{"formula": "reaction 2 WOF4(g) + B2H6(g) → W(s) + WO2F2(g) + 2 BF3(g) + 3 H2(g)", "xc": "CCSD(T) with measured sublimation enthalpies", "ΔH_298K for the reaction [eV]": -4.22}
{"formula": "reaction NiCp(NO)(g) + 2 SiH4(g) → NiSi2(s) + CpH(g) + H2(g) + NH3(g) + H2O(g)", "xc": "CCSD(T) with measured sublimation enthalpies and rev-vdW-DF2's formation energy of the solid", "ΔH_298K for the reaction [eV]": -4.75}
{"formula": "the reaction TiBr4(g) + 2 SiHCl3(g) + 4 H2(g) → TiSi2(s) + 4 HBr(g) + 6 HCl(g)", "xc": "CCSD(T) with measured sublimation enthalpies and rev-vdW-DF2's formation energy of the solid", "ΔH_298K for the reaction [eV]": 6.89}
{"formula": "the reaction Ru(acac)2(CO)2(g) + Al(C2H5)3(g) → RuAl(s) + 3/2 CHCCCH(g) + 3 C2H4(g) + 6 CO(g) + 7 H2(g)", "case": "acac: acetylacetonate", "xc": "ωB97M-V with measured sublimation enthalpies and rev-vdW-DF2's formation energy of the solid", "remark": "this method missed its lab check", "ΔH_298K for the reaction [eV]": 13.18}
{"formula": "reaction 1/2 Co2(CO)8(g) + 4 H2O2(g) → Co(s) + 4 CO2(g) + 4 H2O(g)", "xc": "ωB97M-V with measured sublimation enthalpies", "remark": "this method missed its lab check", "ΔH_298K for the reaction [eV]": -15.63}
{"formula": "reaction Ir(hfac)(CO)2(g) + 9/2 CH3CH2OH(g) → Ir(s) + 9/2 CH3CHO(g) + 3/2 C2H2(g) + 4 CO(g) + 1/2 H2(g) + 6 HF(g)", "case": "hfac: hexafluoroacetylacetonate", "xc": "ωB97M-V with measured sublimation enthalpies", "remark": "this method missed its lab check", "ΔH_298K for the reaction [eV]": 5.27}
{"formula": "the reaction Ti(N(CH3)2)3Cp(g) + 33/8 SiH2Cl2(g) → TiSi(s) + 2 SiHCl3(g) + 3 CH3NCH2(g) + 9/8 SiCl2(g) + 5/2 C2H4(g) + 17/8 H2(g)", "xc": "ωB97M-V with measured sublimation enthalpies and rev-vdW-DF2's formation energy of the solid", "remark": "this method missed its lab check", "ΔH_298K for the reaction [eV]": 4.60}
{"formula": "net deposition reaction 5TiI4(g) + 23SiH3N(CH3)2(g) = Ti5Si3(s) + 23CH3NCH2(g) + 20SiH3I(g) + 16H2(g)", "xc": "ωB97M(2) with measured sublimation enthalpies and rev-vdW-DF2's formation energy of the solid", "remark": "the same calculation in ωB97M-V missed its lab check", "ΔH_298K for the reaction [eV]": 33.68}
{"formula": "reaction Ru(dmbd)(CO)3(g) + 12 H2O(g) → Ru(s) + 6 CO2(g) + 3 CO(g) + 17 H2(g)", "case": "dmbd: 2,3-dimethylbutadiene", "xc": "ωB97M(2) with measured sublimation enthalpies", "remark": "the same calculation in ωB97M-V missed its lab check", "ΔH_298K for the reaction [eV]": 7.37}
{"formula": "the reaction NiCp(NO)(g) + SiH4(g) → NiSi(s) + 4/5 CpH(g) + CO(g) + 3/5 H2(g) + NH3(g)", "xc": "ωB97M-V with measured sublimation enthalpies and rev-vdW-DF2's formation energy of the solid", "remark": "this method missed its lab check", "ΔH_298K for the reaction [eV]": -4.63}
{"formula": "reaction Ni(CH2CHCH2)Cp(g) + 2 chd(g) → Ni(s) + 10/3 C6H6(g) + 3 H2(g)", "case": "chd: 1,3-cyclohexadiene", "xc": "ωB97M(2) with measured sublimation enthalpies", "remark": "the same calculation in ωB97M-V missed its lab check", "ΔH_298K for the reaction [eV]": -0.50}
{"formula": "reaction Cu(dmap)2(g) + [AlCl3]2(g) + 3 H2(g) → CuAl2(s) + Hdmap(g) + CH3N(CH3)CH2C(CH3)O(g) + 6 HCl(g)", "case": "Hdmap: 1-dimethylamino-2-propanol, dmap: 1-dimethylamino-2-propoxide", "xc": "ωB97M(2) with measured sublimation enthalpies and rev-vdW-DF2's formation energy of the solid", "remark": "the same calculation in ωB97M-V missed its lab check", "ΔH_298K for the reaction [eV]": 6.63}
{"formula": "the reaction Rh(EtCp)(CO)2(g) + 5/14 CH3CH(CH3)OH(g) → Rh(s) + 5/7 cyclo[C(CHCH3)CHCHCHCH](g) + 5/14 CH3C(CH2)OH(g) + 2 CH2CO(g)", "xc": "ωB97M-V with measured sublimation enthalpies", "remark": "this method missed its lab check", "ΔH_298K for the reaction [eV]": 2.39}
{"formula": "reaction Co(CH2CHCH2)(CO)3(g) + 2 SiH2I2(g) → CoSi2(s) + 3/2 C2H2(g) + 3 CO(g) + 3 H2(g) + 2 I2(g)", "xc": "ωB97M-V with measured sublimation enthalpies and rev-vdW-DF2's formation energy of the solid", "remark": "this method missed its lab check", "ΔH_298K for the reaction [eV]": 4.31}
{"formula": "reaction NbCp(CO)4(g) + 10/3 SiH2I2(g) → NbSi2(s) + 5/3 CH3CCH(g) + 4/3 SiI2(g) + 4 CO(g) + 1/2 H2(g) + 4 HI(g)", "xc": "CCSD(T) with measured sublimation enthalpies and rev-vdW-DF2's formation energy of the solid", "ΔH_298K for the reaction [eV]": 6.50}
{"formula": "reaction MoH2Cp2(g) + 10 O2(g) → Mo(s) + 10 CO2(g) + 6 H2(g)", "xc": "ωB97M-V with measured sublimation enthalpies", "remark": "this method missed its lab check", "ΔH_298K for the reaction [eV]": -42.78}
{"formula": "reaction 6 Al(CH3CH(CH2)CH3)3(g) + 1/2 [ScBr3]2(g) → Al3Sc(s) + 3 Al(CH3CH(CH2)CH3)2Br(g) + 12 CH3C(CH2)CH3(g) + 6 H2(g)", "xc": "CCSD(T) with measured sublimation enthalpies and rev-vdW-DF2's formation energy of the solid", "ΔH_298K for the reaction [eV]": 7.41}
{"formula": "reaction MoCl5(g) + 9 SiH2I2(g) → MoSi2(s) + 9/2 SiI4(g) + 5/2 SiCl2(g) + 9 H2(g)", "xc": "ωB97M-V with measured sublimation enthalpies and rev-vdW-DF2's formation energy of the solid", "remark": "this method missed its lab check", "ΔH_298K for the reaction [eV]": -2.93}
{"formula": "reaction Ti(N(CH3)2)2Cl2(g) + 2 Al(CH3)3(g) + 3/2 H2(g) → TiAl(s) + Al(CH3)Cl2(g) + 2 CH3NCH2(g) + 5 CH4(g)", "xc": "ωB97M-V with measured sublimation enthalpies and rev-vdW-DF2's formation energy of the solid", "remark": "this method missed its lab check", "ΔH_298K for the reaction [eV]": -0.87}
{"formula": "overall reaction Pt(CH3)2(CO)2(g) + 2 H2O(g) → Pt(s) + 4 CO(g) + 5 H2(g)", "xc": "ωB97M(2) with measured sublimation enthalpies", "remark": "the same calculation in ωB97M-V missed its lab check", "ΔH_298K for the reaction [eV]": 3.04}
{"formula": "reaction 3 Al(C2H5)3(g) + 2 Ni(CO)4(g) → Ni2Al3(s) + 9 C2H4(g) + 8 CO(g) + 9/2 H2(g)", "xc": "CCSD(T) with measured sublimation enthalpies and rev-vdW-DF2's formation energy of the solid", "ΔH_298K for the reaction [eV]": 7.43}
{"formula": "the reaction Sc(Me-amd)Cp2(g) + SiH3CH3(g) → ScSi(s) + 5/2 CpH(g) + 3/2 HCN(g) + 9/4 H2(g) + 1/4 N2(g) + CH4(g)", "case": "Me-amd: N,N'-dimethylacetamidinate", "xc": "CCSD(T) with measured sublimation enthalpies and rev-vdW-DF2's formation energy of the solid", "ΔH_298K for the reaction [eV]": 4.96}
{"formula": "reaction Cu(acac)2(g) + HCHO(g) → Cu(s) + 2 CH3CCH(g) + 2 CH2CO(g) + CO(g) + 2 H2O(g)", "case": "acac: acetylacetonate", "xc": "ωB97M(2) with measured sublimation enthalpies", "remark": "the same calculation in ωB97M-V missed its lab check", "ΔH_298K for the reaction [eV]": 4.97}
{"formula": "reaction 3 Al(C2H5)3(g) + 1/2 [NiCl2]2(g) → NiAl(s) + 2 Al(C2H5)2Cl(g) + 5/2 C2H4(g) + 5/2 C2H6(g)", "xc": "ωB97M(2) with measured sublimation enthalpies and rev-vdW-DF2's formation energy of the solid", "remark": "the same calculation in ωB97M-V missed its lab check", "ΔH_298K for the reaction [eV]": -3.73}
{"formula": "net deposition reaction 2Ni(PF3)4(g) + 4SiHCl3(g) = Ni2Si(s) + 3SiCl4(g) + 8PF3(g) + 2H2(g)", "xc": "CCSD(T) with measured sublimation enthalpies and rev-vdW-DF2's formation energy of the solid", "ΔH_298K for the reaction [eV]": 1.98}
{"formula": "reaction 5 Ni(dmap)2(g) + 3 AlI3(g) → Ni5Al3(s) + 5 Hdmap(g) + 5 CH3N(CH3)CH2C(CH3)O(g) + 9/2 I2(g)", "case": "Hdmap: 1-dimethylamino-2-propanol, dmap: 1-dimethylamino-2-propoxide", "xc": "ωB97M-V with measured sublimation enthalpies and rev-vdW-DF2's formation energy of the solid", "remark": "this method missed its lab check", "ΔH_298K for the reaction [eV]": 4.19}
{"formula": "reaction 5 TaF5(g) + 10.16 SiHCl3(g) + 11.97 H2(g) → Ta5Si3(s) + 60/17 SiF4(g) + 3.627 SiHF3(g) + 518/17 HCl(g)", "xc": "CCSD(T) with measured sublimation enthalpies and rev-vdW-DF2's formation energy of the solid", "ΔH_298K for the reaction [eV]": 10.06}
{"formula": "reaction Cu(acac)2(g) + Al(CH3)3(g) + 5/2 H2(g) → CuAl(s) + 2 CH3C(O)CHCCH2(g) + 3 CH4(g) + 2 H2O(g)", "case": "acac: acetylacetonate", "xc": "ωB97M(2) with measured sublimation enthalpies and rev-vdW-DF2's formation energy of the solid", "remark": "the same calculation in ωB97M-V missed its lab check", "ΔH_298K for the reaction [eV]": 0.48}
{"formula": "the reaction TaH3Cp2(g) + 2 SiH4(g) → TaSi2(s) + 5 C2H2(g) + 11/2 H2(g)", "xc": "ωB97M-V with measured sublimation enthalpies and rev-vdW-DF2's formation energy of the solid", "remark": "this method missed its lab check", "ΔH_298K for the reaction [eV]": 8.86}